Simulation summary

- Cu4AgPd2In3Sn2 (space group Cm): r2SCAN meta-GGA (remark: doubtful: a label or description may not fit the structure that was computed) enthalpy of mixing ΔH_mix from the R3m end members Cu4Ag3In3Sn2 and Cu4Pd3In3Sn2 -6.656 meV/atom